Simulation summary

monoclinic C3BrN [P21/m] was studied in HSE06+D3, where its crystal density equals 2.116 g/cm³, its mean nearest-neighbor separation equals 1.300 Å, its a equals 5.298 Å, its unit-cell parameter b equals 6.494 Å, its cell length c equals 5.954 Å and its conventional-cell β equals 95.28 deg.

Within r²SCAN+rVV10, orthorhombic PbMnSeTe [Pmn21] (remark: not the ground state) is found to have a crystal density of 6.527 g/cm³, a mean nearest-neighbor separation of 2.700 Å, an a of 4.457 Å, a unit-cell parameter b of 11.21 Å, a cell length c of 4.774 Å and a mean distance between the manganese site and the 3 closest atoms of 2.550 Å.

tetragonal RhIrSrB2 [I-4m2] was studied in r²SCAN, where its crystal density equals 8.300 g/cm³, its mean nearest-neighbor separation equals 2.345 Å, its a equals 3.905 Å, its cell length c equals 10.61 Å and its mean distance between the rhodium site and the 4 closest atoms equals 2.108 Å.

orthorhombic MgSe2 [Pnnm] was studied in r²SCAN, where its crystal density equals 4.343 g/cm³, its mean nearest-neighbor separation equals 2.488 Å, its a equals 5.250 Å, its unit-cell parameter b equals 6.490 Å, its cell length c equals 4.089 Å and its mean distance between the selenium site and the 4 closest atoms equals 2.639 Å.